{"compound": "GeMgRb2Te4", "space_group": "C2, #5", "method": "DD-r²SCANH with spin-orbit coupling", "smallest vertical gap relative to the band gap E_g, both from DD-r2SCANH [eV]": 0.28}
{"compound": "Cu2GeMgTe4", "space_group": "I-42m, #121", "system": "temperature: 300", "method": "Boltzmann equation in r²SCAN", "directionally averaged lattice thermal conductivity κ_L at 300 K from the r2SCAN phonon BTE [W/(m K)]": 6.38, "smallest principal value of the lattice thermal conductivity tensor at 300 K from the Boltzmann transport equation with r²SCAN [W/(m K)]": 5.53, "r2SCAN Boltzmann-transport lattice thermal conductivity anisotropy (highest/lowest direction) at 300 K": 1.23, "average frequency-normalised phonon linewidth at 300 K (Boltzmann transport, r2SCAN) [%]": 1.37, "relative coherence contribution to the lattice thermal conductivity at 300 K (BTE, r2SCAN) [%]": 1.29}
{"compound": "As3Hg4P5", "space_group": "P1, #1", "method": "r²SCAN+rVV10", "B_0 [GPa]": 58}
{"compound": "PtSe", "space_group": "P42/mmc, #131", "method": "r2SCAN", "theoretical density [g/cm^3]": 10.51, "formation energy ΔE_cp relative to the most competing phases [meV per atom]": 17, "atomization energy per atom [eV atom⁻¹]": 4.48}